DFT results

With PW6B95-D3(BJ)//ωB97X-D3(BJ), we obtain for SiBr4 + N2H4 → SiBr3NHNH2 + HBr (gas-phase protonolysis) (remark: the same calculation in ωB97M-V missed its lab check on activation energies) an activation enthalpy at 298 K (from separated reactants, singlet path) of 35.8 kJ/mol.